We ran r2SCAN on HSE06 geometries on the point defect Ga_{C} in diamond (carbon) (charge 0, spin 1/2, about C3v symmetry, nucleus: C with 3 C at 1.49 to 1.50 Å and 1 Ga at 1.86 Å, with the most spin) and found that its net spin within the atom's Voronoi cell is 0.282 electrons.

When a Ga atom (in C4H10Ga; bonded to 2 C, and to 2 O of the surface) of the adsorbed product of the step O-H* + GaEt3 → O-GaEt2* + C2H6 on hydroxylated cubic bixbyite In₂O₃(111) (3.4 bridging OH/nm²) (coverage 0.56 per nm²) is calculated with HSE06 ΔSCF on r2SCAN+rVV10 geometries (remark: its lab check passed, but had no case like this; its calibration, in a metal, may not carry over; the product may have lower forms), the binding energy Eb of the gallium 2p3/2 level with respect to the vacuum level of the surface without adsorbates (calibrated to one measured line) is 1120.94 eV.

When a Cl atom (bonded to Ta; Cl-Ta 2.25 Å) of intact adsorbed TaCl5 on amorphous SiO₂ surface at a coverage of 4.1 Si-CH₃ groups per nm² (coverage 0.69 per nm²) is calculated with HSE06 ΔSCF on r2SCAN+rVV10 geometries (remark: not checked against measurements; one small patch, and a learned potential made the glass), the core-level Cl 2p3/2 binding-energy shift relative to Cl bonded to Ta in gaseous TaCl₅, a mean over 5 such atoms is -1.07 eV.

When a Si atom (in C2H6Si; bonded to 2 C, and to 2 Pt of the surface) of the adsorbed product of the step SiMe3* → SiMe2* + Me* (earlier: SiMe3(NMe2) dissociates at its bond to NMe2) on pristine platinum (111) substrate (coverage 0.94 per nm²) is calculated with r2SCAN on r2SCAN+rVV10 geometries (remark: the program warned about the relaxation's electronic state; the product may have lower forms), the ground-state QTAIM charge of Si is 2.41 e, the final-state Bader charge of Si, including the core-hole charge is 1.20 e and the increase in the adsorbate's Bader electron population with the core hole (an overestimate of the charge transfer) is 1.60.

We ran r2SCAN ΔSCF on r2SCAN+rVV10 geometries on a C atom (bonded to H and 2 C, and to Ir of the surface; C-C 1.44 to 1.48 Å, C-surface Ir 2.23 Å) of intact adsorbed RuCp2 on pristine iridium (111) substrate (coverage 0.98 per nm²) (remark: not checked against measurements; partly dissociated, with a bond stretched by over 18%; at best metastable, as a reacted form is lower) and found that its C 1s CLS (reference: C bonded to H, 2 C and Ru in RuCp2 gas, adsorbate-free surface WF added) is -0.34 eV, its initial-state part of the C 1s shift (relative to C bonded to H, 2 C and Ru in gaseous RuCp2, after adding the adsorbate-free surface's work function) is 2.26 eV and its final-state (screening) part of the C 1s shift (relative to C bonded to H, 2 C and Ru in gaseous RuCp2, after adding the adsorbate-free surface's work function) is -2.60 eV.

When polar orthorhombic (Pca21) HfO₂ with Y on 3.12% of the cation sites and P on 3.12% of the cation sites (stress-free, one quasi-random Hf30YPO64 cell) is calculated with r2SCAN+rVV10, the average clamped static dielectric constant is 21.3, the clamped static relative permittivity along a (long axis) is 18.7, the static dielectric tensor component ε22 at constant strain is 22.6 and the ε33^S (static, polar axis c) is 22.7.

When Be migration by the vacancy mechanism in Al3Sc in Pm-3m (on Al's site, paired with a vacancy of Al) is calculated with PBEsol on r2SCAN geometries (remark: not checked against measurements; activation energies built on it missed their lab check), the activation energy for migration in three dimensions is 1.05 eV and the highest transition-state energy among the impurity hops, referenced to the ground-state impurity–vacancy complex is 1.03 eV.

When Si on Ga's site next to a vacancy of Ga in wurtzite GaN in P63mc (net spin 1 μB at charge -1 and 0 μB at charge -2) is calculated with HSE06, the offset ΔQ of the potential energy curve minima for charge states -1 and -2 is 1.68 amu^½ Å and the ΔR_max between charge states -1 and -2 is 0.10 Å.

We ran PBEsol ΔSCF on r2SCAN+rVV10 geometries on a surface Al atom (bonded to 3 N, and to Cl of the adsorbate; 1.8 Å below the adsorbate-free surface's top heavy atom) beside intact adsorbed AlMe2Cl on AlN(0001), with three F for every four top Al atoms (coverage 1.00 per nm²) (remark: its lab check passed, but had no case like this; the slab has an unscreened polarization field; the slab's own field lowers the top's lines by roughly 0.55 eV against the substrate's; its calibration, in a metal, may not carry over; at best metastable, as a reacted form is lower; a bond of the surface opens) and found that its binding energy Eb of the aluminum 2p3/2 level with respect to the vacuum level of the surface without adsorbates (calibrated to one measured line) is 80.18 eV.

We ran HSE06 on the Si vacancy near the interface of a SiO₂ layer on 4H-SiC(11̄00) (0.2 Å into the 4H-SiC from interface 2, at a site bonded to 3 C + 1 O) (remark: one site in one model; the defect moves or rebonds away from this site; this method missed its lab check) and found that its vertical charge transition level (charge +2 to +1) above the valence-band maximum of 4H-SiC is 1.64 eV, its reorganization energy in the final charge state, q = +2 → +1 is 0.56 eV, its vertical charge transition level (charge +1 to +2) above the valence-band maximum of 4H-SiC is 0.47 eV, its reorganization energy in the final charge state, q = +1 → +2 is 0.61 eV and its total mass-weighted displacement, +2/+1 is 2.1 amu^½ Å.

When a surface Cu atom (bonded to 8 Cu, and to C of the adsorbate; 0.1 Å above the adsorbate-free surface's top heavy atom; one of 2 alike) beside reacted InMe3 (split into CH3In (on Cu) and 2 × CH3 (on Cu)) on pristine copper (100) substrate (coverage 0.99 per nm²) is calculated with r2SCAN ΔSCF on r2SCAN+rVV10 geometries (remark: its lab check passed, but had no case like this; other products may be lower), the Cu 2p3/2 core-level binding energy (CLBE, Fermi-level reference, aligned to one measured peak) is 932.61 eV, the EB(Cu 2p3/2) − EB(substrate Cu 2p3/2) is -0.20 eV, the ΔBE_initial(Cu 2p3/2) vs. substrate peak is -0.32 eV and the Cu 2p3/2 XPS shift due to final-state effects, measured from the substrate's own peak is 0.12 eV.

We ran r2SCAN+rVV10 on one Ca atom on free-standing graphene with a six-atom hole (one ring) whose 6 rim atoms each carry one F (where it lands, in a periodic sheet of 72 atoms) and found that its vacuum level on the atom's side minus Fermi level is 2.84 eV.

When B on Se's site in rhombohedral Bi2Se3 in R-3m (on the 3a site with 6 Bi neighbours at a mean 3.07 Å, in the growth that favours it most, with chemical potentials relative to the elements of -0.02 eV for B and -0.73 eV for Se) is calculated with r2SCAN+rVV10 with HSE06 band edges (remark: an unsure finite-size correction; not checked against measurements), the formation energy at the VBM for charge state +5 is 0.48 eV and the formation energy for EF in the middle of the band gap is 2.50 eV.

We ran r2SCAN on HSE06 geometries on a nearest-neighbor Ca_{Al}–Si_{Al} pair in α-alumina (charge +1, spin 1/2, about C1 symmetry, nucleus: O with 3 Al at 1.86 to 1.94 Å, 1 O at 2.12 Å and 1 Ca at 2.13 Å, 2.12 Å from the atom with the most spin) and found that its eQV_zz/h at the ¹⁷O nucleus is -5.78 MHz and its net spin within the atom's Voronoi cell is 0.401 electrons.

We ran r2SCAN on N on O's site next to a vacancy of O in HfSiO4 in I41/amd (charge +3, C1 symmetry, atom: the defect's N, with 1 O, 1 Si and 2 Hf as neighbours) and found that its Einstein wavenumber ν̃_E in the stiffest direction with the remaining atoms held fixed is 708 1/cm, its Einstein wavenumber along the intermediate principal axis (all other atoms fixed) is 577 1/cm and its lowest principal Einstein frequency of the atom with the rest of the lattice held fixed is 463 1/cm.

We ran LAK on r2SCAN geometries on an O atom (neighbours Ga at 1.82 Å (which has 4 O), Ga at 1.86 Å (4 O), In at 2.23 Å (6 O); 2.54 Å from the defect) at an O vacancy with one H 2.3 Å away (charge +1; as H on metal; the missing O was bonded to 1 In, 1 Ga and 2 Zn; the metals nearest to the vacant site are Ga at 2.0 Å, Zn at 2.2 Å, Zn at 2.4 Å, In at 3.0 Å and Ga at 3.1 Å) in amorphous InGaZnO4 (remark: such values missed their lab check; a learned potential made the glass) and found that its ¹⁷O NMR quadrupolar coupling parameter C_Q is 4.91 MHz and its EFG asymmetry parameter η is 0.56.